GGA-PBEsol predicts that As4 Ga5 In2 P3 [R3m, no. 160] (remark: without LO-TO splitting) has a highest phonon wavenumber at q = 0 (without LO–TO splitting) of 361 cm-1. GGA-PBEsol gives Al1 Nb1 V1 [Imma, no. 74] (remark: without LO-TO splitting) a highest phonon wavenumber at q = 0 (without LO–TO splitting) of 504 cm-1. GGA-PBEsol predicts that Bi1 O8 Sb1 V2 [P2, no. 3] (biaxially strained by +4.5% in the (100) plane, cell otherwise fixed) (remark: without LO-TO splitting) has a highest phonon wavenumber at q = 0 (without LO–TO splitting) of 883 cm-1. HSE predicts that Cd3 Mg1 Te4 [Pmm2, no. 25] (shear strain of +3.6% between the [001] and [010] directions) (remark: without LO-TO splitting) has a highest phonon wavenumber at q = 0 (without LO–TO splitting) of 251 cm-1.